Computed values

derived from r2SCAN+U and from harmonic phonons (PBEsol) run on LiMn₂FeO₆ (space group R3, #146) finished: volumetric heat capacity at 298 K (PBEsol, harmonic approximation) = 3.34 MJ/(m³·K)